Relaxed structures from a DFT study of interstitial C at the prismatic ⟨a⟩ edge dislocation in Ti (P63/mmc)

They can include metastable forms and reference structures, such as a clean host or a free molecule. Learned potentials proposed many of the starting structures, and made any amorphous part.

The defect in the dipole's cell (CTi648), relaxed in PBEsol with the first 418 atoms held:
649
Lattice="39.0903 0 0 1.3669 30.2865 0 0 0 9.1859" pbc="T T T"
Ti 35.373 1.464 0.001
Ti 38.375 1.549 0.001
Ti 2.349 1.72 0.001
Ti 17.387 1.731 0.001
Ti 5.351 1.794 0.001
Ti 8.366 1.8 0.001
Ti 11.387 1.804 0.001
Ti 14.396 1.802 0.001
Ti 30.874 3.868 0.001
Ti 33.861 3.909 0.001
Ti 21.937 4.013 0.001
Ti 36.849 3.979 0.001
Ti 0.764 4.079 0.001
Ti 18.945 4.115 0.001
Ti 3.854 4.269 0.001
Ti 6.862 4.295 0.001
Ti 9.87 4.295 0.001
Ti 12.877 4.305 0.001
Ti 15.878 4.289 0.001
Ti 26.432 6.398 0.001
Ti 29.382 6.362 0.001
Ti 32.337 6.375 0.001
Ti 35.302 6.436 0.001
Ti 23.477 6.478 0.001
Ti 38.282 6.525 0.001
Ti 2.228 6.642 0.002
Ti 20.506 6.574 0.001
Ti 17.483 6.685 0.001
Ti 5.391 6.898 0.001
Ti 8.375 6.884 0.002
Ti 11.351 6.891 0.001
Ti 14.333 6.92 0.001
Ti 27.943 8.894 0.002
Ti 30.827 8.877 0.002
Ti 33.71 8.913 0.002
Ti 25.071 8.961 0.001
Ti 36.578 9 0.001
Ti 22.211 9.059 0.001
Ti 39.423 9.109 0.001
Ti 19.377 9.171 0.001
Ti 3.113 9.296 0.001
Ti 16.602 9.344 0.001
Ti 5.839 9.607 0.001
Ti 8.523 9.632 0
Ti 11.192 9.638 0.001
Ti 13.875 9.627 0
Ti 29.385 11.42 0.002
Ti 32.224 11.43 0.001
Ti 26.554 11.479 0.002
Ti 35.054 11.508 0.001
Ti 23.729 11.575 0.001
Ti 37.869 11.627 0.001
Ti 20.923 11.703 0.001
Ti 1.561 11.802 0.001
Ti 18.141 11.864 0.001
Ti 4.327 12.024 0.001
Ti 15.372 12.058 0
Ti 7.117 12.158 0
Ti 9.85 12.176 0
Ti 12.583 12.172 0
Ti 36.386 14.142 0.001
Ti 39.161 14.312 0.001
Ti 19.621 14.385 0.001
Ti 2.85 14.49 0
Ti 16.836 14.532 0
Ti 5.649 14.619 0
Ti 14.035 14.642 0
Ti 8.451 14.713 0
Ti 11.234 14.721 0
Ti 37.693 16.821 0.001
Ti 1.383 16.986 0.001
Ti 4.19 17.102 0
Ti 15.478 17.134 0
Ti 7.008 17.199 0
Ti 12.66 17.216 0
Ti 9.834 17.254 0
Ti 38.987 19.47 0.001
Ti 2.712 19.585 0
Ti 5.546 19.679 0
Ti 8.393 19.742 0
Ti 14.098 19.705 0
Ti 11.25 19.751 0
Ti 1.205 22.046 0.001
Ti 4.048 22.139 0
Ti 6.919 22.209 0
Ti 9.806 22.24 0
Ti 12.693 22.23 0
Ti 15.567 22.177 0
Ti 2.381 24.583 0.001
Ti 5.343 24.656 0.001
Ti 8.299 24.703 0.001
Ti 11.252 24.716 0.001
Ti 14.201 24.69 0
Ti 39.858 26.967 0.001
Ti 3.774 27.076 0.001
Ti 6.763 27.138 0.001
Ti 15.732 27.129 0.001
Ti 9.754 27.17 0.001
Ti 12.748 27.167 0.001
Ti 38.268 29.313 0.001
Ti 2.236 29.48 0.001
Ti 5.241 29.573 0.001
Ti 8.236 29.614 0.001
Ti 11.249 29.623 0.001
Ti 14.257 29.614 0.001
Ti 17.243 29.571 0.001
Ti 36.899 0.769 2.298
Ti 0.867 0.935 2.298
Ti 3.864 1.004 2.298
Ti 6.856 1.041 2.298
Ti 9.875 1.048 2.298
Ti 12.889 1.037 2.298
Ti 15.872 0.995 2.297
Ti 32.376 3.125 2.298
Ti 35.368 3.178 2.298
Ti 20.412 3.292 2.297
Ti 38.373 3.281 2.298
Ti 2.346 3.454 2.298
Ti 5.339 3.489 2.298
Ti 8.357 3.471 2.298
Ti 11.383 3.473 2.298
Ti 14.395 3.491 2.297
Ti 17.376 3.454 2.297
Ti 24.949 5.619 2.298
Ti 27.9 5.572 2.298
Ti 30.854 5.567 2.298
Ti 33.814 5.604 2.298
Ti 22 5.694 2.297
Ti 36.776 5.669 2.298
Ti 0.678 5.772 2.298
Ti 19.022 5.796 2.297
Ti 3.771 5.925 2.298
Ti 6.843 5.861 2.298
Ti 9.865 5.852 2.298
Ti 12.887 5.869 2.298
Ti 15.95 5.94 2.297
Ti 29.377 8.042 2.298
Ti 23.627 8.146 2.298
Ti 26.494 8.072 2.298
Ti 32.266 8.056 2.298
Ti 35.148 8.111 2.298
Ti 20.787 8.239 2.297
Ti 38.002 8.199 2.298
Ti 1.756 8.311 2.298
Ti 7.156 8.42 2.299
Ti 9.861 8.409 2.297
Ti 12.566 8.43 2.298
Ti 17.958 8.35 2.297
Ti 4.507 8.522 2.297
Ti 15.214 8.545 2.297
Ti 27.948 10.547 2.298
Ti 30.805 10.533 2.298
Ti 25.107 10.613 2.298
Ti 33.66 10.571 2.298
Ti 22.278 10.708 2.297
Ti 36.501 10.655 2.298
Ti 19.467 10.822 2.297
Ti 39.325 10.765 2.298
Ti 3.027 10.933 2.298
Ti 8.491 11.031 2.296
Ti 11.216 11.036 2.297
Ti 16.682 10.976 2.297
Ti 5.783 11.106 2.297
Ti 13.925 11.126 2.296
Ti 35.032 13.135 2.298
Ti 37.844 13.247 2.298
Ti 20.94 13.322 2.297
Ti 1.539 13.408 2.297
Ti 18.159 13.468 2.297
Ti 4.312 13.583 2.297
Ti 15.382 13.616 2.296
Ti 7.101 13.678 2.296
Ti 9.845 13.676 2.296
Ti 12.59 13.691 2.296
Ti 39.16 15.911 2.297
Ti 2.842 16.089 2.297
Ti 16.836 16.133 2.297
Ti 5.642 16.208 2.297
Ti 14.029 16.231 2.296
Ti 8.444 16.283 2.297
Ti 11.225 16.29 2.296
Ti 1.352 18.601 2.297
Ti 4.16 18.729 2.297
Ti 6.988 18.82 2.297
Ti 12.653 18.835 2.297
Ti 15.484 18.76 2.297
Ti 9.82 18.866 2.297
Ti 2.621 21.239 2.297
Ti 5.482 21.335 2.297
Ti 8.358 21.395 2.297
Ti 11.242 21.402 2.297
Ti 14.12 21.357 2.297
Ti 39.953 23.716 2.297
Ti 3.851 23.811 2.297
Ti 15.668 23.847 2.297
Ti 6.816 23.886 2.297
Ti 9.772 23.919 2.297
Ti 12.721 23.905 2.297
Ti 2.291 26.268 2.297
Ti 5.279 26.346 2.297
Ti 8.265 26.399 2.297
Ti 11.247 26.414 2.297
Ti 14.226 26.38 2.297
Ti 39.85 28.698 2.297
Ti 3.764 28.789 2.297
Ti 6.75 28.849 2.297
Ti 15.731 28.833 2.297
Ti 9.744 28.885 2.297
Ti 12.745 28.879 2.297
Ti 35.373 1.464 4.594
Ti 38.375 1.549 4.594
Ti 2.349 1.72 4.594
Ti 17.387 1.73 4.594
Ti 5.351 1.794 4.594
Ti 8.366 1.8 4.594
Ti 11.387 1.803 4.594
Ti 14.396 1.802 4.594
Ti 30.874 3.868 4.594
Ti 33.861 3.909 4.594
Ti 21.937 4.013 4.594
Ti 36.849 3.979 4.594
Ti 0.764 4.079 4.594
Ti 18.945 4.115 4.594
Ti 3.854 4.269 4.594
Ti 6.862 4.295 4.594
Ti 9.87 4.295 4.594
Ti 12.877 4.305 4.594
Ti 15.878 4.289 4.594
Ti 26.432 6.398 4.594
Ti 29.382 6.362 4.594
Ti 32.337 6.375 4.594
Ti 35.302 6.436 4.594
Ti 23.477 6.478 4.594
Ti 38.282 6.525 4.594
Ti 2.228 6.642 4.595
Ti 20.506 6.574 4.594
Ti 17.483 6.685 4.594
Ti 5.39 6.898 4.594
Ti 8.375 6.884 4.595
Ti 11.351 6.89 4.594
Ti 14.332 6.92 4.594
Ti 27.943 8.894 4.594
Ti 30.827 8.877 4.595
Ti 33.71 8.913 4.595
Ti 25.071 8.961 4.594
Ti 36.578 9 4.594
Ti 22.211 9.059 4.594
Ti 39.423 9.109 4.594
Ti 19.377 9.171 4.594
Ti 3.113 9.296 4.594
Ti 16.602 9.344 4.594
Ti 5.839 9.607 4.594
Ti 8.523 9.632 4.593
Ti 11.192 9.638 4.594
Ti 13.875 9.628 4.593
Ti 29.385 11.419 4.595
Ti 32.224 11.43 4.594
Ti 26.554 11.479 4.594
Ti 35.054 11.508 4.594
Ti 23.729 11.575 4.594
Ti 37.869 11.626 4.594
Ti 20.923 11.703 4.594
Ti 1.561 11.802 4.594
Ti 18.142 11.864 4.594
Ti 4.327 12.024 4.593
Ti 15.372 12.058 4.593
Ti 7.117 12.158 4.593
Ti 9.85 12.176 4.593
Ti 12.583 12.172 4.593
Ti 36.386 14.142 4.594
Ti 39.161 14.313 4.594
Ti 19.621 14.385 4.594
Ti 2.85 14.49 4.593
Ti 16.836 14.532 4.593
Ti 5.649 14.619 4.593
Ti 14.035 14.642 4.593
Ti 8.451 14.714 4.593
Ti 11.234 14.721 4.593
Ti 37.693 16.821 4.594
Ti 1.383 16.986 4.594
Ti 4.19 17.102 4.593
Ti 15.478 17.134 4.593
Ti 7.008 17.199 4.593
Ti 12.66 17.216 4.593
Ti 9.834 17.254 4.593
Ti 38.987 19.47 4.594
Ti 2.712 19.585 4.593
Ti 5.546 19.679 4.593
Ti 8.393 19.742 4.593
Ti 14.098 19.705 4.593
Ti 11.25 19.751 4.593
Ti 1.205 22.046 4.594
Ti 4.048 22.139 4.593
Ti 6.919 22.209 4.593
Ti 9.806 22.24 4.593
Ti 12.693 22.23 4.593
Ti 15.567 22.177 4.593
Ti 2.381 24.582 4.593
Ti 5.343 24.656 4.594
Ti 8.299 24.703 4.593
Ti 11.252 24.716 4.593
Ti 14.201 24.69 4.593
Ti 39.858 26.967 4.594
Ti 3.774 27.076 4.594
Ti 6.763 27.138 4.594
Ti 15.732 27.129 4.594
Ti 9.754 27.17 4.594
Ti 12.748 27.167 4.594
Ti 38.268 29.313 4.594
Ti 2.236 29.48 4.594
Ti 5.241 29.573 4.594
Ti 8.236 29.614 4.594
Ti 11.249 29.623 4.594
Ti 14.257 29.615 4.594
Ti 17.243 29.571 4.594
Ti 36.899 0.769 6.89
Ti 0.867 0.935 6.891
Ti 3.864 1.004 6.89
Ti 6.856 1.041 6.891
Ti 9.875 1.048 6.891
Ti 12.889 1.037 6.89
Ti 15.872 0.995 6.89
Ti 32.376 3.125 6.891
Ti 35.368 3.178 6.891
Ti 20.412 3.292 6.89
Ti 38.373 3.281 6.891
Ti 2.346 3.454 6.891
Ti 5.339 3.489 6.891
Ti 8.357 3.471 6.891
Ti 11.383 3.473 6.891
Ti 14.395 3.491 6.89
Ti 17.376 3.454 6.89
Ti 24.949 5.619 6.891
Ti 27.901 5.572 6.891
Ti 30.854 5.567 6.891
Ti 33.814 5.604 6.891
Ti 22 5.694 6.89
Ti 36.776 5.669 6.891
Ti 0.678 5.773 6.891
Ti 19.022 5.796 6.89
Ti 3.771 5.925 6.891
Ti 6.843 5.861 6.89
Ti 9.865 5.852 6.891
Ti 12.887 5.869 6.891
Ti 15.95 5.94 6.89
Ti 29.377 8.042 6.891
Ti 23.627 8.146 6.891
Ti 26.494 8.072 6.891
Ti 32.266 8.056 6.891
Ti 35.148 8.111 6.891
Ti 20.787 8.239 6.89
Ti 38.002 8.199 6.891
Ti 1.756 8.311 6.891
Ti 7.156 8.42 6.893
Ti 9.861 8.409 6.89
Ti 12.566 8.43 6.89
Ti 17.958 8.35 6.89
Ti 4.507 8.522 6.89
Ti 15.214 8.545 6.89
Ti 27.948 10.547 6.891
Ti 30.805 10.533 6.891
Ti 25.107 10.613 6.891
Ti 33.66 10.571 6.891
Ti 22.278 10.708 6.89
Ti 36.501 10.655 6.891
Ti 19.467 10.822 6.89
Ti 39.325 10.765 6.891
Ti 3.027 10.933 6.891
Ti 8.491 11.031 6.889
Ti 11.216 11.037 6.89
Ti 16.682 10.977 6.89
Ti 5.783 11.106 6.89
Ti 13.925 11.126 6.889
Ti 35.033 13.135 6.891
Ti 37.844 13.247 6.891
Ti 20.94 13.322 6.89
Ti 1.539 13.408 6.89
Ti 18.159 13.468 6.89
Ti 4.312 13.583 6.89
Ti 15.382 13.616 6.889
Ti 7.101 13.678 6.889
Ti 9.845 13.676 6.89
Ti 12.59 13.691 6.889
Ti 39.16 15.911 6.89
Ti 2.842 16.089 6.89
Ti 16.835 16.133 6.89
Ti 5.642 16.209 6.89
Ti 14.029 16.231 6.89
Ti 8.444 16.283 6.89
Ti 11.226 16.29 6.89
Ti 1.352 18.601 6.89
Ti 4.16 18.729 6.89
Ti 6.988 18.82 6.89
Ti 12.653 18.835 6.89
Ti 15.484 18.76 6.89
Ti 9.82 18.866 6.89
Ti 2.621 21.239 6.89
Ti 5.482 21.335 6.89
Ti 8.358 21.395 6.89
Ti 11.242 21.402 6.89
Ti 14.12 21.357 6.89
Ti 39.953 23.716 6.89
Ti 3.851 23.811 6.89
Ti 15.668 23.847 6.89
Ti 6.816 23.886 6.89
Ti 9.772 23.919 6.89
Ti 12.721 23.905 6.89
Ti 2.291 26.268 6.89
Ti 5.279 26.346 6.89
Ti 8.265 26.399 6.89
Ti 11.247 26.414 6.89
Ti 14.226 26.38 6.89
Ti 39.85 28.698 6.89
Ti 3.764 28.789 6.89
Ti 6.75 28.849 6.89
Ti 15.731 28.832 6.89
Ti 9.744 28.885 6.89
Ti 12.745 28.879 6.89
Ti 26.392 1.428 0.001
Ti 29.398 1.404 0.001
Ti 32.398 1.422 0.001
Ti 23.406 1.494 0.001
Ti 20.419 1.578 0.001
Ti 24.912 3.935 0.001
Ti 27.895 3.878 0.001
Ti 27.998 13.998 0.001
Ti 30.789 13.972 0.001
Ti 33.587 14.035 0.001
Ti 25.19 14.084 0.001
Ti 22.395 14.21 0.001
Ti 26.628 16.587 0
Ti 29.402 16.565 0
Ti 32.14 16.574 0
Ti 23.837 16.711 0
Ti 34.923 16.656 0.001
Ti 21.071 16.891 0
Ti 18.285 17.036 0
Ti 28.042 19.117 0.001
Ti 33.457 19.145 0
Ti 25.278 19.161 -0.001
Ti 30.756 19.204 0
Ti 36.206 19.305 0
Ti 22.532 19.375 0
Ti 19.746 19.525 0
Ti 16.929 19.628 0
Ti 34.723 21.734 0
Ti 24.004 21.813 0
Ti 29.397 21.838 0
Ti 37.46 21.937 0.001
Ti 21.239 21.999 -0.001
Ti 18.41 22.096 0
C 27.862 23.253 0
Ti 35.404 24.337 0
Ti 23.121 24.412 0
Ti 26.187 24.436 -0.001
Ti 32.381 24.434 0
Ti 20.121 24.543 0
Ti 29.423 24.546 0
Ti 38.484 24.48 0
Ti 17.151 24.633 0.001
Ti 33.837 26.795 0
Ti 36.812 26.801 0.001
Ti 21.727 26.925 0
Ti 24.73 26.857 0
Ti 27.758 26.852 0
Ti 30.829 26.887 0
Ti 18.721 27.05 0.001
Ti 23.265 29.341 0.001
Ti 26.248 29.282 0
Ti 29.267 29.257 0
Ti 32.298 29.258 0.001
Ti 35.288 29.265 0.001
Ti 20.247 29.463 0.001
Ti 27.831 23.368 2.15
Ti 24.868 0.702 2.299
Ti 27.879 0.679 2.299
Ti 30.902 0.671 2.299
Ti 33.896 0.687 2.299
Ti 21.878 0.77 2.297
Ti 18.86 0.91 2.298
Ti 26.383 3.139 2.297
Ti 29.38 3.115 2.299
Ti 23.4 3.194 2.298
Ti 29.377 13.031 2.298
Ti 26.551 13.096 2.297
Ti 32.211 13.054 2.298
Ti 23.738 13.193 2.298
Ti 30.776 15.543 2.3
Ti 27.979 15.578 2.298
Ti 33.578 15.624 2.299
Ti 25.176 15.677 2.3
Ti 36.377 15.742 2.298
Ti 22.382 15.81 2.298
Ti 19.607 15.986 2.298
Ti 26.629 18.129 2.297
Ti 29.384 18.083 2.305
Ti 32.118 18.096 2.302
Ti 34.9 18.212 2.297
Ti 23.838 18.286 2.302
Ti 37.664 18.417 2.298
Ti 21.077 18.502 2.299
Ti 18.294 18.657 2.297
Ti 28.053 20.567 2.3
Ti 30.715 20.636 2.302
Ti 33.391 20.641 2.298
Ti 25.336 20.724 2.325
Ti 36.11 20.927 2.297
Ti 22.611 21.023 2.296
Ti 38.876 21.117 2.297
Ti 19.824 21.179 2.295
Ti 16.981 21.279 2.297
Ti 30.83 23.398 2.302
Ti 33.773 23.358 2.3
Ti 24.744 23.456 2.311
Ti 36.929 23.602 2.303
Ti 21.645 23.657 2.306
Ti 18.638 23.763 2.296
Ti 26.251 26.014 2.308
Ti 29.283 26.026 2.317
Ti 32.278 25.988 2.292
Ti 35.287 25.984 2.296
Ti 23.231 26.079 2.289
Ti 20.194 26.223 2.298
Ti 38.376 26.165 2.297
Ti 17.205 26.313 2.298
Ti 24.734 28.527 2.305
Ti 27.74 28.511 2.298
Ti 30.771 28.505 2.306
Ti 33.784 28.477 2.296
Ti 36.785 28.528 2.298
Ti 21.718 28.645 2.297
Ti 18.709 28.76 2.296
Ti 26.393 1.428 4.594
Ti 29.397 1.396 4.594
Ti 32.396 1.42 4.594
Ti 23.405 1.488 4.594
Ti 20.42 1.577 4.594
Ti 24.913 3.933 4.594
Ti 27.894 3.877 4.594
Ti 27.997 14.003 4.594
Ti 30.786 13.974 4.594
Ti 33.585 14.037 4.594
Ti 25.194 14.089 4.594
Ti 22.398 14.214 4.593
Ti 26.638 16.613 4.593
Ti 29.392 16.581 4.593
Ti 32.132 16.579 4.593
Ti 23.846 16.722 4.593
Ti 34.92 16.66 4.593
Ti 21.075 16.893 4.593
Ti 18.286 17.038 4.593
Ti 25.307 19.2 4.593
Ti 30.744 19.247 4.593
Ti 33.454 19.154 4.593
Ti 28.023 19.256 4.594
Ti 36.204 19.306 4.593
Ti 22.546 19.382 4.593
Ti 19.747 19.529 4.593
Ti 16.929 19.628 4.593
Ti 34.724 21.736 4.594
Ti 24.011 21.818 4.592
Ti 26.69 21.844 4.588
Ti 29.366 21.889 4.593
Ti 32.077 21.865 4.592
Ti 37.461 21.932 4.594
Ti 21.242 21.99 4.593
Ti 18.414 22.097 4.593
Ti 35.376 24.341 4.593
Ti 23.165 24.422 4.593
Ti 26.313 24.404 4.594
Ti 29.283 24.433 4.592
Ti 32.321 24.425 4.593
Ti 20.119 24.545 4.593
Ti 38.485 24.481 4.593
Ti 17.152 24.632 4.593
Ti 24.749 26.804 4.593
Ti 27.756 26.832 4.593
Ti 30.801 26.821 4.593
Ti 33.814 26.787 4.593
Ti 36.804 26.796 4.594
Ti 21.749 26.912 4.593
Ti 18.724 27.052 4.593
Ti 29.263 29.246 4.593
Ti 32.298 29.243 4.593
Ti 23.262 29.335 4.593
Ti 26.253 29.275 4.593
Ti 35.282 29.257 4.594
Ti 20.248 29.456 4.594
Ti 24.869 0.702 6.888
Ti 27.879 0.679 6.888
Ti 30.902 0.671 6.888
Ti 33.896 0.687 6.889
Ti 21.878 0.77 6.889
Ti 18.86 0.911 6.889
Ti 26.384 3.139 6.891
Ti 29.38 3.115 6.889
Ti 23.4 3.194 6.889
Ti 29.378 13.031 6.89
Ti 26.552 13.095 6.89
Ti 32.211 13.053 6.89
Ti 23.738 13.193 6.889
Ti 30.776 15.543 6.887
Ti 27.979 15.578 6.889
Ti 33.578 15.624 6.889
Ti 25.176 15.677 6.886
Ti 36.377 15.742 6.889
Ti 22.382 15.81 6.888
Ti 19.607 15.986 6.889
Ti 26.629 18.13 6.889
Ti 29.383 18.083 6.881
Ti 32.118 18.096 6.884
Ti 34.901 18.212 6.889
Ti 23.838 18.287 6.883
Ti 37.664 18.417 6.89
Ti 21.077 18.502 6.886
Ti 18.294 18.657 6.889
Ti 28.052 20.566 6.887
Ti 30.715 20.636 6.882
Ti 33.392 20.64 6.888
Ti 25.336 20.725 6.858
Ti 36.11 20.927 6.89
Ti 22.612 21.023 6.889
Ti 38.876 21.117 6.891
Ti 19.823 21.179 6.89
Ti 16.981 21.279 6.889
Ti 30.83 23.398 6.884
Ti 33.773 23.358 6.886
Ti 24.742 23.457 6.876
Ti 36.929 23.602 6.884
Ti 21.646 23.657 6.879
Ti 18.638 23.763 6.89
Ti 26.25 26.015 6.878
Ti 29.282 26.025 6.868
Ti 32.278 25.988 6.894
Ti 35.287 25.984 6.89
Ti 23.232 26.079 6.897
Ti 20.193 26.223 6.888
Ti 38.376 26.165 6.89
Ti 17.205 26.313 6.889
Ti 24.733 28.527 6.881
Ti 27.74 28.511 6.888
Ti 30.77 28.505 6.88
Ti 33.784 28.477 6.891
Ti 36.785 28.528 6.89
Ti 21.718 28.645 6.889
Ti 18.709 28.76 6.891
Ti 27.831 23.368 7.035
Ti 26.63 21.648 9.184
Ti 32.086 21.849 9.184
